DFT results

formula; symmetry; case; theory; remark; kL (T = 200 K) [W/m·K]; kL (T = 400 K) [W/m·K]; kL (T = 600 K) [W/m·K]
4H-SiC; P6_3mc, No. 186; Fe(C) defect, polytype 4H, Fe relaxed away from the quasi-cubic C position, defect charge +2, 2 unpaired electrons, 1×10²⁰ defects per cm³, phonon scattering by carriers excluded, mean over directions; PBEsol (partly with r2SCAN force constants) + T-matrix and Boltzmann transport; "the same calculation in r2SCAN missed its lab check on dopants that give free carriers; the defect's scattering is probably a little low; leaves out scattering by the defect's spin or reorientation; may not be converged in the phonon mesh; from a small supercell, whose images affect the defect strongly; rough, as it relaxed to another structure than r2SCAN's; that move may be an artifact of one k-point; sensitive to a small gap between the defect's levels"; 179; 90.0; 65.8